Crystal & Space group & Case & Method & Remark & E_vac − E_VBM [eV] & experimental value \\
\hline
Hf₃Ba₂O₈(110) & #12 & 5.7 Å film & r2SCAN & - & 5.10 & - \\
Ge₂Si₃(001) & #15 & 15.5 Å film, hydrogen-capped & rSCAN & - & 4.78 & - \\
Al5As3Sb2 & R3m & (11-20) surface, 6.2 Å film & PBEsol & - & 5.15 & - \\
SiSn(001) & #199 & 7.1 Å film, hydrogen-capped & HSEsol & - & 4.45 & - \\
ZnTl₂F₄(100) & #139 & 8.2 Å film & PBEsol & - & 6.30 & - \\
La₂LiSbO₆(010) & #14 & 8.6 Å film & optPBE-vdW & - & 5.76 & - \\
Pb₃MgS₄(10-10) & #166 & 5.8 Å film & HSE06 & - & 5.16 & - \\
pyrite-type ZnO₂(001) & - & 7.3 Å film & r2SCAN & - & 5.39 & - \\
ZrSHBr & - & neutral Zr vacancy in a sheet, 48-atom cell & HSE06 & doubtful & 5.39 & - \\
Ge₅S₂Se₂Te(11-20) & #160 & 5.9 Å film & HSE12+SOC & - & 5.41 & - \\
Ga₂InSb₃(110) & #36 & 13.0 Å film & rMS-RPBEl & - & 4.47 & - \\
Cu₂O(100) & #63 & 3.7 Å film & HSE12s & - & 6.12 & Cu2O (Pn-3m): ionisation energy = 5.15 eV (photoemission threshold) \\
Hf₅S₈Se₂ & - & neutral antisite selenium on the sulfur sublattice (site 2 of 4) in a sheet, 30-atom cell & HSE12s & - & 6.76 & - \\
Hg2SSe & I-42d & (110) surface, 12.7 Å film & HSE06 & - & 5.89 & - \\
Al₅P₂As₃(100) & #5 & 13.3 Å film & PBEsol & - & 4.85 & - \\
VY₂AsO₈(100) & #119 & 7.1 Å film & PBEsol & - & 7.41 & - \\
TlKSe₂(101) & #140 & 13.2 Å film & WC & - & 4.94 & - \\
BeNaP(100) & #129 & 7.5 Å film & PBEsol & - & 3.65 & - \\
VTiNb₂O₈(100) & #44 & 10.0 Å film & r2SCAN & doubtful: a label or description may not fit the structure that was computed & 4.77 & - \\
NiSn₂F₆(10-10) & #147 & 10.1 Å film & PBEsol & - & 5.50 & - \\
MgCN₂(010) & #62 & 8.1 Å film & HISS & - & 6.55 & - \\
Tl₂O & #166 & sheet, 1 layer & LDA & - & 4.96 & - \\
PdBa₂Se(11-20) & #166 & 6.8 Å film & PBEsol & - & 3.09 & - \\
TeSe₂ & #5 & sheet, 5 layers & HISS & - & 5.76 & - \\